Computed values

Y7LuAsP3Te4 (C2), middle pair | HSE06 | density of states within about 0.4 eV of the Fermi energy: 0.305 states/eV per atom
WPd3, thin film exposing the (100) face, about 9 Å thick ({0001} on the underlying hexagonal axes), with Au for the outermost Pd | LDA | density of states within about 0.2 eV of the Fermi energy: 0.783 states/eV per atom
BaSr3Pd (Cmc21), (110) surface, 7.4 Å film | HSE06 | theoretical Eg: 0.00 eV
Zr2Ag3PdSn2 (No. 224) | PBEsol | enthalpy of formation: -0.26 eV atom⁻¹
Lu2Ir2O7 (Fd-3m), N substituting for O (next to 4 Lu), 1 in 28 | r2SCAN | a: 10.07 Å | doped-site bond distance d_avg, averaged over the 4 nearest neighbours: 2.139 Å | atomic volume change ΔΩ/Ω0: 0.337 %
rhombohedral GeTe, cobalt at the germanium position (Co_Ge), 1 in 16 | MACE-MPA-0 (machine-learned potential) | ΔE_sub: 1.28 eV
Ga6Te2Se3S (Cm), sheet, 1 layer | revTPSS (remark: doubtful) | ionization energy: 5.56 eV
K2NaGaH6 (No. 225) | r2SCAN | enthalpy of formation: -0.22 eV atom⁻¹
YScPd4Sn2 (No. 166), (11-20) slab, 11.6 Å film | r²SCAN+SOC | work function: 3.73 eV
SrTi2Nb2O6 (No. 123), neutral niobium vacancy (V_Nb), 33-atom cell | HSE06 | theoretical E_gap (HOMO-LUMO): 0.000 eV
BaSr, (001) film, about 10 Å thick | PBEsol | work function: 2.47 eV
YSeO3F (No. 14), (001) slab, 10.6 Å film | LDA (remark: doubtful: it includes the strain energy of another functional's geometry) | surface energy per unit area: 0.71 J m⁻²
NiAs-type BaO (No. 194), rubidium at the barium position (Rb_Ba), 1 in 18 | r2SCAN | total spin magnetic moment of the cell: 0.942 Bohr magnetons | largest on-site spin moment: 0.066 Bohr magnetons
NdCoSb2 (P4/nmm) | PBEsol+U | density of states within about 0.2 eV of the Fermi energy: 0.568 states/eV per atom | spin polarization P close to the Fermi level: 14.86 % | largest on-site spin moment: 3.023 Bohr magnetons
NbAu2 (No. 191), lead at the gold position (Pb_Au), 1 in 18 | HISS | density of states within about 0.4 eV of the Fermi energy: 0.374 states/eV per atom
LiCuAg2ZrSe4 (No. 111) | r2SCAN | volume: 24.6 Å³/atom
GaAsO4 (No. 20), (110) slab, 10.0 Å film | PBEsol+D3(BJ) (remark: doubtful: it includes the strain energy of another functional's geometry) | surface energy per unit area: 0.54 J m⁻²
In2SnTe (No. 122), neutral tin on the tellurium site (Sn_Te), 32-atom cell, from the pure elements | PET-OMat-S (machine-learned potential) | ΔEf: 1.39 eV
BaYP2O8 (No. 164), sulfur at the phosphorus position (S_P), 1 in 6 | HSE06 | ΔE_sub: 0.22 eV
Ba3CrN3 (P63/m), C substituting for N, 1 in 12 | WC | density of states within about 0.4 eV of the Fermi energy: 0.203 states/eV per atom | total spin magnetic moment of the cell: 0.001 Bohr magnetons | largest on-site spin moment: 0.000 Bohr magnetons
YNbNi2Sn2 (No. 160), barium at the yttrium position (Ba_Y), 1 in 4 | r2SCAN (remark: doubtful) | ΔE_sub: 2.68 eV
AmOCl (No. 129), (100) slab, 9.9 Å film | HSE06 | ionization energy: 5.29 eV
BaPt2Sb2 (No. 12), (110) slab, 9.5 Å film | HSE03 | theoretical Eg: 0.00 eV; vs experimental value: bulk BaPt2Sb2 (monoclinic variant of CaBe2Ge2 type, C2/m): band gap 0 eV (a metal, no gap)
Mg5Zn (No. 123), (110) slab, 4.5 Å film | HSE06 | work function: 3.59 eV
SrMgAg2Ga2 (P-3m1) | r2SCAN | density of states within about 0.2 eV of the Fermi energy: 0.384 states/eV per atom
Te (No. 221), (001) slab, 9.5 Å film | PBEsol | work function: 4.59 eV; vs experimental value: Te (phase not stated): work function 4.95 eV (listed as electronic, not thermal, work function)
YPt2Ge2 (No. 67) | PBEsol | density of states within about 0.4 eV of the Fermi energy: 0.509 states/eV per atom
Ag2Zn2InGaS6 (P1) | r2SCAN | volume: 21.8 Å³/atom
Ag2CdSiSe2Te2 (No. 42), (110) slab, 15.1 Å film | PBEsol | conduction band minimum below the vacuum level: 4.39 eV
TaAlN2 (No. 156) | PBEsol (remark: without LO-TO splitting) | ω_max(Γ): 677 cm^-1
Sc3Ni8In (No. 160), neutral nickel vacancy (V_Ni) (site 1 of 4), 36-atom cell, from the pure elements | r²SCAN+rVV10 (remark: doubtful: it includes the strain energy of another functional's geometry) | ΔEf: 1.63 eV
Rh3Cu4Ni (No. 65) | PBEsol | density: 10.56 g cm⁻³ | mean nearest-neighbor separation: 2.562 Å | a: 7.301 Å | cell length b: 7.360 Å | lattice constant c: 3.637 Å | mean Ni–neighbor distance (12 nearest neighbors): 2.571 Å